Simulation summary

Heusler NbRu$_{2}$Al, Fe$_{Ru}$, 1 of 16 replaced
functional: DFT (PBEsol)
substitution energy: 0.6 eV

Mg2Ga [P-62m], (10-10) surface, 14.0 Å film
functional: PBEsol+D3(BJ)
work function: 3.5 eV

monoclinic La$_{2}$PdAl$_{2}$ [C2/m]
functional: DFT (PBEsol)
bulk modulus: 58 GPa

orthorhombic Co$_{2}$C [Pnnm]
functional: OFR2
density of states within about 0.4 eV of the Fermi level: 1.050 states/eV per atom

orthorhombic LuPtAl [Pnma]
functional: HSEsol+SOC
density of states within about 0.4 eV of the Fermi level: 0.354 states/eV per atom

tetragonal Sr2CoWO6 (100) surface, 5.5 Å film
functional: DFT (PBEsol)
remark: not the ground state
largest spin moment on one atom: 2.199 μB

Zn8SSe7 [P3m1], neutral Se vacancy (site 7 of 7), 48-atom cell, from the pure elements
functional: r2SCAN meta-GGA
formation energy: 3.9 eV

Nb4WC2N3 [P-6m2], Bi substituting for W, 1 in 4
functional: SCAN+rVV10
density of states within about 0.4 eV of the Fermi level: 0.408 states/eV per atom